When AlGa$_4$Rh [I4/mcm, no. 140] is calculated with SCAN (remark: doubtful: it includes the strain energy of another functional's geometry), the formation enthalpy is -0.41 eV atom⁻¹.
We ran HISS on a (10$\bar{1}$0)-oriented surface of CuScGe [P$\bar{6}$2m, no. 189] (t$_{film}$ = 22.3 Å) and found that its mean density of states in a window of roughly ±0.2 eV centred on E$_F$ is 0.105 states/eV per atom.